Crystal	Symmetry	Case	Theory	Ba–Si interatomic distance (4 closest Si neighbours) [Å]	Spring constant along the Ba–Si axis for each of the 4 nearest Si atoms [eV/Å²]
3C-SiC	F-43m	Ba on C's site, charge +4	DFT-r2SCAN	2.73	7.7